amorphous Al2O3 on amorphous InGaZnO4, added S atom (bonded to 3 O at 1.51 to 1.61 Å; 2.3 Å into the amorphous InGaZnO4 from the interface) at an O vacancy with added S (charge +6; 2.3 Å into the amorphous InGaZnO4 from the interface) in a stack; HSE06 (remark: one small model of the interface; includes a wider rearrangement of the stack; an unsure alignment; atoms move off their sites; the passivant doesn't stay bonded at the defect); intrinsic-atomic-orbital (IAO) charge of S (ground state) 1.69 e